Simulation summary

r2SCAN run on Sr₂PbZr₃F₁₈ [Immm] finished: E_mix (ref. SrZrF₆ and PbZrF₆, both Fm3̄m) = 0.173 meV atom⁻¹